c-silicon, Sn-Pt pair (Sn$_\text{Si}$–Pt$_\text{Si}$), charge +1, spin 1/2, about Cs symmetry, nucleus: Si with 3 Si at 2.33 to 2.36 Å and 1 Sn at 2.55 Å, 6.22 Å from the atom with the most spin
functional: DD-PBE0 on HSE06 geometries
net spin on the atom (in its Voronoi cell): 0.032 electrons

gaseous HfCp2Cl, name: chlorobis(cyclopentadienyl)hafnium
functional: G0W0@ωB97X-D3(BJ)//ωB97X-D3(BJ)
remark: not checked against measurements
binding energy of occupied level 7 (counted from the highest, with levels of like energy grouped): 11.5 eV
binding energy of occupied level 8 (counted from the highest, with levels of like energy grouped): 13.2 eV
binding energy of occupied level 9 (counted from the highest, with levels of like energy grouped): 13.3 eV
binding energy of occupied level 10 (counted from the highest, with levels of like energy grouped): 14.0 eV
binding energy of occupied level 11 (counted from the highest, with levels of like energy grouped): 14.1 eV
binding energy of occupied level 12 (counted from the highest, with levels of like energy grouped): 17.7 eV